DFT results

We ran r²SCAN on ordered Hf₀.₅Zr₀.₅O₂ in No. 115 (remark: doubtful) and found that its orientationally averaged effective hole mass (harmonic average) is 1.586 m_0.
We ran GGA-PBE on CsRbSn₄Cl₅Br₅ in No. 1 (remark: doubtful) and found that its orientationally averaged effective hole mass (harmonic average) is 3.037 m_0.
We ran r2SCAN+D3(BJ)-ATM on NbMoReS₆ in No. 8 and found that its orientationally averaged effective hole mass (harmonic average) is 0.887 m_0, its Hill-averaged shear modulus G_H is 36.04 GPa, its Hill-averaged Young's modulus is 88.43 GPa and its isotropic Poisson ratio (VRH) is 0.227.
When α-quartz silica in No. 154 is calculated with rSCAN (remark: doubtful), the orientationally averaged effective hole mass (harmonic average) is 3.296 m_0.
When a sheet of 3R-MoSe2 in R3m (2 layers) is calculated with DFT-LDA, the orientationally averaged effective hole mass (harmonic average) is 1.320 m_0.
When AuAlSe2 in Pmn21 is calculated with PBE+D3(BJ), the orientationally averaged effective hole mass (harmonic average) is 0.258 m_0.
We ran GGA-PBEsol on In₂AlP₃ in No. 1 and found that its orientationally averaged effective hole mass (harmonic average) is 0.209 m_0.
We ran GGA-PBEsol on ScInGa2O6 in R3 (remark: doubtful) and found that its orientationally averaged effective hole mass (harmonic average) is 1.905 m_0.